Calculated properties

gas-phase reaction Al(N(CH3)2)2(acac) → Al(CH3C(O)CHC(CH2)O)(N(CH3)2) + HN(CH3)2, acac: acetylacetonate; r²SCAN+rVV10//PBE0-D3(BJ) (remark: the same calculation in ωB97M-V missed its lab check on main-group barriers; the saddle lies below the separated products); activation enthalpy at 298 K (one step): 110.3 kJ/mol
gas-phase reaction Zr(NHtBu)(OMe)3 → Zr(NH2)(OMe)3 + Me2C=CH2; PBE0-D3(BJ) (remark: not checked against measurements); activation enthalpy at 298 K (one step): 279.8 kJ/mol; activation entropy at 298 K and 1 bar (one step): 4 J/(mol K)
gas-phase reaction SiH3OCH3 → SiHOCH3 + H2; ωB97M(2)//PBE0-D3(BJ) (remark: the same calculation in ωB97M-V missed its lab check on main-group barriers); activation enthalpy at 298 K (one step): 274.4 kJ/mol
the gas-phase silylation Cu(P(CH3)3)Cp + SiH4 → Cu(P(CH3)3)(SiH3) + CpH; r²SCAN-D4//ωB97X-D3(BJ) (remark: not checked against measurements; the saddle lies below the separated products); activation enthalpy at 298 K (from separated reactants, singlet path): 88.9 kJ/mol
gas-phase reaction SiHMe3 + H2O → SiHMe2(OH) + CH4; ωB97M-V//PBE0-D3(BJ) (remark: not checked against measurements; the barrier from the reactants' complex may be much higher); activation enthalpy at 298 K (one step, from separated reactants): 188.7 kJ/mol; Gibbs energy of activation at 298 K and 1 bar (one step, from separated reactants): 231 kJ/mol; Gibbs energy of activation at 500 K and 1 bar (one step, from separated reactants): 260 kJ/mol; Gibbs energy of activation at 700 K and 1 bar (one step, from separated reactants): 290 kJ/mol
gas-phase reaction Sn(OtBu)4 + H2O → Sn(OH)(OtBu)3 + tBuOH; r²SCAN-D4//PBE0-D3(BJ) (remark: not checked against measurements; the saddle lies below the separated products; the barrier from the reactants' complex may be much higher); activation enthalpy at 298 K (one step, from separated reactants): -4.5 kJ/mol
homogeneous gas-phase protolytic reaction between Al(CH₃)₂Cl and HCOOH producing Al(HCOO)(CH₃)₂ and HCl; CCSD(T)//ωB97X-D3(BJ) (remark: the same calculation in ωB97M-V missed its lab check on activation energies); activation enthalpy at 298 K (from separated reactants, singlet path): -18.3 kJ/mol
gas-phase reaction B(NEt2)3 + NH3 → B(NH2)(NEt2)2 + HNEt2; ωB97M-V//PBE0-D3(BJ) (remark: not checked against measurements; the barrier from the reactants' complex may be much higher); activation enthalpy at 298 K (one step, from separated reactants): 119.7 kJ/mol; Gibbs energy of activation at 298 K and 1 bar (one step, from separated reactants): 167 kJ/mol; Gibbs energy of activation at 500 K and 1 bar (one step, from separated reactants): 198 kJ/mol; Gibbs energy of activation at 700 K and 1 bar (one step, from separated reactants): 227 kJ/mol
gas-phase reaction Nb(NEtMe)5 + H2O → Nb(NEtMe)4(OH) + HNEtMe; r²SCAN-D4//PBE0-D3(BJ) (remark: not checked against measurements; the reactants first form a complex; the barrier from the reactants' complex may be much higher); activation enthalpy at 298 K (one step, from separated reactants): -12.4 kJ/mol
gas-phase reaction Hf(NEtMe)(OMe)3 → Hf(NHMe)(OMe)3 + C2H4; ωB97M-V//PBE0-D3(BJ) (remark: not checked against measurements); activation enthalpy at 298 K (one step): 279.9 kJ/mol; Gibbs energy of activation at 298 K and 1 bar (one step): 282 kJ/mol; Gibbs energy of activation at 500 K and 1 bar (one step): 284 kJ/mol; Gibbs energy of activation at 700 K and 1 bar (one step): 285 kJ/mol
the gas-phase reaction Ti(OMe)3(OEt) → Ti(OH)(OMe)3 + C2H4; CCSD(T)//PBE0-D3(BJ) (remark: not checked against measurements); activation enthalpy at 298 K (one step): 266.4 kJ/mol
gas-phase reaction Zr(NHMe)4 → ZrH(NHMe)3 + HN=CH2; PBE0-D3(BJ)//ωB97M-V (remark: not checked against measurements; the saddle lies below the separated products); activation enthalpy at 298 K (one step): 170.2 kJ/mol
gas-phase reaction SnH3(NCO) → SnH2 + HNCO; ωB97M(2)//PBE0-D3(BJ) (remark: not checked against measurements); activation enthalpy at 298 K (one step): 223.5 kJ/mol
gas-phase reaction Hf(CH3O)(MeCp)2(CH3) + cyclo[NHSiH2NHSiH2] → Hf(NHSiH2NHSiH2CH3)(CH3O)(MeCp)2, second reactant: a molecular model of a silazane ring of two Si; surface modeled: silicon nitride; ωB97M-V//ωB97X-D3(BJ) (remark: not checked against measurements; a structure keeps a stray imaginary mode); activation enthalpy at 298 K (from separated reactants, singlet path): 60.2 kJ/mol
gas-phase reaction V(NEtMe)4 + NH3 → V(NH2)(NEtMe)3 + HNEtMe; ωB97M-V//PBE0-D3(BJ) (remark: not checked against measurements; the barrier from the reactants' complex may be much higher); activation enthalpy at 298 K (one step, from separated reactants): 65.5 kJ/mol; Gibbs energy of activation at 298 K and 1 bar (one step, from separated reactants): 122 kJ/mol; Gibbs energy of activation at 500 K and 1 bar (one step, from separated reactants): 158 kJ/mol; Gibbs energy of activation at 700 K and 1 bar (one step, from separated reactants): 192 kJ/mol
the gas-phase reaction MoCl5 + HF → MoFCl4 + HCl; PBE0-D3(BJ) (remark: not checked against measurements; the barrier from the reactants' complex may be much higher); activation enthalpy at 298 K (one step, from separated reactants): 20.2 kJ/mol; activation entropy at 298 K and 1 bar (one step, from separated reactants): -140 J/(mol K)
vapor-phase H₂O addition to MoO₂F₂ producing MoO(OH)₂F₂; PBE0-D3(BJ)//ωB97X-D3(BJ) (remark: not checked against measurements); activation enthalpy at 298 K (from separated reactants, singlet path): 51.5 kJ/mol
the gas-phase reaction GeH3(SH) → GeH2 + H2S; ωB97M-V//PBE0-D3(BJ) (remark: not checked against measurements); activation enthalpy at 298 K (one step): 208.8 kJ/mol; Gibbs energy of activation at 298 K and 1 bar (one step): 207 kJ/mol; Gibbs energy of activation at 500 K and 1 bar (one step): 206 kJ/mol; Gibbs energy of activation at 700 K and 1 bar (one step): 205 kJ/mol
the gas-phase reaction SiCl3(NHtBu) → SiCl3(NH2) + Me2C=CH2; PBE0-D3(BJ) (remark: not checked against measurements); activation enthalpy at 298 K (one step): 260.7 kJ/mol; activation entropy at 298 K and 1 bar (one step): 14 J/(mol K)
gas-phase reaction In(OMe)3 → InH(OMe)2 + HCHO; PBE0-D3(BJ) (remark: not checked against measurements); activation enthalpy at 298 K (one step): 129.9 kJ/mol; activation entropy at 298 K and 1 bar (one step): -15 J/(mol K)
oxidative addition reaction Co(CO)₃ + HI → CoHI(CO)₃ in the gas phase; CCSD(T)//ωB97X-D3(BJ) (remark: the same calculation in ωB97M-V missed its lab check on activation energies; its basis overbinds saddles with such heavy atoms, so the barrier is probably too low); activation enthalpy at 298 K (from separated reactants, doublet path): -37.0 kJ/mol
gas-phase reaction In(OtBu)3 + H2S → In(OtBu)2(SH) + tBuOH; r²SCAN-D4//PBE0-D3(BJ) (remark: not checked against measurements; the saddle lies below the separated products; the reactants first form a complex; the barrier from the reactants' complex may be much higher); activation enthalpy at 298 K (one step, from separated reactants): -53.8 kJ/mol
homogeneous gas-phase protolytic reaction between SiCl(CH₃)₃ and HCOOH producing SiCl(CH₃)₂(OCHO) and CH₄; ωB97M-V//ωB97X-D3(BJ) (remark: this method missed its lab check on activation energies); activation enthalpy at 298 K (from separated reactants, singlet path): 147.8 kJ/mol
gas-phase reaction Si(nPr)F3 → SiHF3 + propene; ωB97M(2)//PBE0-D3(BJ) (remark: not checked against measurements); activation enthalpy at 298 K (one step): 334.7 kJ/mol